[r2SCAN+rVV10] monoclinic silver antimony disulfide(102) surface in C2/c: surface energy per unit area = 0.4 J m-2